First-principles data

Compound & Method & Remark & Reversible work of separation into plain, relaxed crystal faces [J/m^2] & Bulk work of separation W$_{sep}$ for the same planes as the GB [J/m^2] \\
\hline
bcc Ta Σ3[1$\bar{1}$0](11$\bar{1}$)/($\bar{1}$$\bar{1}$5) ATGB & r2SCAN & not checked against measurements & 5.23 & 5.82 \\